Computed values

| compound | symmetry | case | method | result | experiment |
|---|---|---|---|---|---|
| NaSbSe2 | R-3m, #166 | - | HSE06@PBE | calculated energy band gap 1.16 eV | NaSbSe2 (Fm-3m): band gap = 1.3 eV (298 K, approximate) |
| ZnGaAl | R-3m, #166 | - | PET-OMat-S (machine-learned potential) | frequency of the lowest Γ-point optical mode (negative values denote imaginary frequencies) 24.95 cm^-1 | - |
| Mo3CrN4 | P-3m1, #164 | under uniaxial strain of +1.6% in the [1-100] direction | PBEsol | lattice parameter a 2.829 angstrom; c lattice constant 10.96 angstrom; calculated density 8.740 g cm⁻³; mean NN distance 2.109 angstrom; distance from nitrogen to the closest atom in its first coordination shell 2.032 angstrom; d_max from N to its first coordination shell 2.160 angstrom | - |
| GeBi2Te4 | - | 2D form, +2% uniaxial strain along the shortest lattice vector | PBE0@PBE | calculated direct gap Eg,dir 1.419 eV | - |